DFT results

[DFT-PBEsol] intermetallic HfZrRuRh in #216: lowest q = 0 optical phonon frequency ν_opt (minus sign if imaginary) = 142.7 cm⁻¹
[DFT-HSE06] GaAl3N2P2 in #156, (11-20) slab, thickness t = 7.0 Å: calculated band gap = 2.33 eV
[DFT-HSE06] Cd4ZnSSe4 in #160, (11-20) slab, thickness t = 6.3 Å: average nearest-neighbor distance = 2.517 Å, extent of the slab's atomic coordinates along the surface normal = 4.698 Å, minimum atomic pair distance r_min = 2.394 Å
[DFT-r2SCAN] Sc6Se2S3 in C2/m, (010) surface, 11.0 Å film: surface energy = 1.05 J/m2